amorphous Ga-Zn oxide (Ga:Zn = 2:1), Ga atom (bonded to 5 O; 3.03 Å from the defect) at interstitial H (charge -1; as a hydroxyl; nearest metals Ga at 2.5 Å, Ga at 2.5 Å, Ga at 2.6 Å, Ga at 3.0 Å and Ga at 3.1 Å) by LAK on r2SCAN geometries (remark: such values missed their lab check; a learned potential made the glass; metals trap two of the electrons; includes a lasting rearrangement of the glass) → ⁷¹Ga QCC (C_Q) -15.4 MHz
a-GaZnO (Ga:Zn = 5:1), Ga atom (bonded to 5 O; 3.26 Å from the defect) at interstitial H (charge +1; as a hydroxyl; nearest metals Ga at 2.5 Å, Ga at 2.6 Å, Ga at 2.6 Å, Ga at 2.7 Å and Ga at 3.3 Å) by HSE06 on r2SCAN geometries (remark: such values missed their lab check; a learned potential made the glass; includes a lasting rearrangement of the glass) → ⁷¹Ga QCC (C_Q) -16.7 MHz